## NiAs<sub>2</sub>O<sub>6</sub> (P-31m), -1% biaxial strain in the (0001) plane
PW91 results
calculated energy gap: 1.1 eV